First-principles data

We ran r2SCAN+U on Li3CrV4O8 (space group C2/m) and found that its cell volume per atom is 9.1 A^3/atom.
We ran PBE0 on corundum-type In2O3 (space group R-3c) and found that its enthalpy of formation is -1.63 eV atom⁻¹. Experimentally, it has a formation enthalpy of -925.92 kJ/mol, or -1.9193 eV/atom (α, 298 K).
When CaO2Y2 (space group #139) is calculated with r2SCAN+rVV10, from the optical spectrum, the intraband plasma energy ħω_p is 3.13 eV.
We ran DFT (r2SCAN) on Co7Fe3 (space group #12) and found that its maximum magnetic moment on an individual atom is 3.01 μB, its spontaneous magnetization is 2.29 T, its magnitude of the spin polarisation P at the Fermi energy is 62 % and its energetic preference for ferromagnetism over the lowest-lying alternative ordering is 139 meV per magnetic atom. Measurements on Co7Fe3 (Im-3m) find a saturation magnetisation of 1.933 T (298 K).